Calculated properties

- Be2ZnCdSe4 in Pc: OFR2 (remark: doubtful: it includes the strain energy of another functional's geometry) E_mix (ref. BeZnSe2 and BeCdSe2, both Pna21) 6.140 meV atom⁻¹